crystal  system  theory  remark  core-electron binding energy shift ΔCEBE of O 1s from the O mean in the defect-free film [eV]
InGaZnO₄ (amorphous)  O atom (neighbours Ga at 1.84 Å (which has 4 O), Ga at 1.93 Å (4 O), Zn at 2.11 Å (5 O), In at 2.39 Å (4 O); 2.43 Å from the defect) at an O vacancy holding one H (charge +1; as H on metal; the missing O was bonded to 3 In and 1 Ga; nearest metals In at 1.9 Å, In at 2.1 Å, Ga at 2.4 Å, In at 2.4 Å and Ga at 3.3 Å)  LAK ΔSCF on r2SCAN geometries  not checked against measurements; a learned potential made the glass; includes a lasting rearrangement of the glass; without the cell's charged background, about 0.2 eV higher per unit of positive charge  0.53